- (010) orthorhombic palladium monogermanide surface, t_film = 7.1 Å: DFT-PBEsol mean distance to the nearest neighbour 2.451 Å, distance between the film's outermost nuclei 5.170 Å, shortest distance between two atoms 2.427 Å
- ordered GeS0.5Se0.5 (space group P2_1/m), sheet, 2-layer: WC (remark: doubtful) hole mass (harmonic mean over directions) 0.314 m_e
- LuOBiS2 (space group P4/nmm), sheet, 1 layer: r²SCAN+rVV10 calculated band gap 0.98 eV
- (11-20) Si2CGe surface (space group P3m1), t_film = 6.9 Å: DFT-PBE mean distance to the nearest neighbour 2.006 Å, distance between the film's outermost nuclei 6.849 Å, shortest distance between two atoms 1.832 Å
- ordered GaSe0.5S0.5 (space group P6_3mc), sheet, 3-layer: HSE06@PBE calculated band gap 2.13 eV
- ZrHfSe2Te2 (space group Pm), sheet, layer number N = 1: DFT (LDA) work function 5.00 eV
- Mo4TaSc (space group F-43m), V(Ta)[0], supercell size: 24 atoms, reference: pure elements: DFT-PBE defect formation energy 4.97 eV
- Sn2CdZnAs2P2 (space group P1): mBJ hole mass (harmonic mean over directions) 0.200 m_e
- GaInAsSb (space group R3m), V(In)[0], 28-site supercell: DFT-PBE (remark: doubtful) net spin moment of the cell 0.000 μB, largest spin moment on one atom 0.000 μB
- ordered ZnS0.4Te0.6 (space group Cm), V(Zn)[0] (site 2 of 5), supercell size: 30 atoms, reference: pure elements: DFT-r2SCAN defect formation energy 2.16 eV
- Hf4C3N (space group R-3m): DFT-PBEsol density of states within about 0.4 eV of the Fermi level 0.142 states/eV per atom
- Al4CuTi (space group I4/mmm), Ge(Al), 6.25% Ge substitution: DFT-PBEsol (remark: doubtful) density of states within about 0.4 eV of the Fermi level 0.671 states/eV per atom
- (110) CsCl-type rubidium iodide surface (space group Pm-3m), t_film = 18.5 Å: DFT-PBEsol surface energy 0.14 J/m²
- C15 V2Ta (space group Fd-3m), v(V)[0], 24-site supercell: TPSS (remark: doubtful) density of states within about 0.4 eV of the Fermi level 1.063 states/eV per atom
- YNiO3 (space group Pnma): DFT-PBE calculated gap between filled and empty levels 0.000 eV
- SbAsS3 (space group Pmn2_1): DFT (LDA) (remark: doubtful: it includes the strain energy of another functional's geometry) energy of mixing from Sb2S3 and As2S3 in the Pnma structure 21.38 meV/atom
- (111) trimagnesium diphosphide surface (space group Pn-3m), t_film = 10.4 Å: DFT-PBE calculated smallest direct gap 1.301 eV [experiment: bulk Mg3P2 (Ia-3): band gap = 1.6 eV (approximate value)]
- HfPtS2Se2 (space group Imm2), (110) surface, 15.8 Å film: RPBE (remark: doubtful: it includes the strain energy of another functional's geometry) surface energy 0.37 J/m²
- W2VSi3Ge3 (space group Cm): DFT-PBEsol energy of formation -0.27 eV per atom
- (001) rutile-type silicon(IV) oxide surface, t_film = 5.4 Å: DFT-PBE ionization potential 7.91 eV [experiment: SiO2 (amorphous): ionisation energy = 9.4 eV]
- InGaS3 (space group R32): DFT (LDA) elastic constant C44 21.91 GPa, Poisson's ratio (Hill average) 0.357, longitudinal speed of sound in a polycrystal 5.254 km/s, transverse speed of sound in a polycrystal 2.476 km/s, elastic Debye temperature 307.9 K
- BiSb3Te4Se2, sheet: DFT-HSE06 calculated band gap 1.15 eV
- Ag2Sr, (110) film, ≈8 Å thick, Ag → Zn substitution at the outermost Ag sites: DFT-PBE mean distance to the nearest neighbour 2.922 Å, height between the outermost atoms 7.329 Å, distance from a replaced site to the nearest atom of the rest of the film 2.710 Å
- rock salt indium monophosphide: DFT-r2SCAN lattice constant a 5.495 Å
- ordered Ge0.125Si0.875 (space group Cmm2): DFT-PBE volume 22.1 Å³ per atom
- NbTiS4 (space group P-6m2), neutral Ti-on-Nb antisite, 24-atom cell: PBE+D3(BJ) density of states within about 0.4 eV of the Fermi level 0.512 states/eV per atom
- GeSiCSn (space group P3m1), (11-20) surface, 7.5 Å film: PW91 (remark: doubtful: it includes the strain energy of another functional's geometry) surface energy 0.78 J/m²
- zinc blende Si0.5Ge0.5 (space group F-43m): DFT-r2SCAN density 3.895 g/cm³, mean distance to the nearest neighbour 2.407 Å, mean distance from Si to its 4 nearest neighbours 2.407 Å, mean distance from Ge to its 4 nearest neighbours 2.407 Å
- SnTiS3Se (space group Pm), sheet, layer number N = 1: PBE+D3(BJ) cleavage energy 0.39 J/m²
- (100) RbO surface (space group Immm), t_film = 10.4 Å: TPSS electron affinity 0.90 eV
- Al4B4N4Sb3As (space group P-6m2): PET-MAD-S 1.6+D3(BJ) (machine-learned potential) highest zone-centre vibration of the computed cell 1030 cm⁻¹
- GeSSe (space group P3m1), sheet, 3-layer: DFT-HSE06 (remark: doubtful: the step to a band edge, which was taken from another method's bands, may not hold here) electron affinity 5.98 eV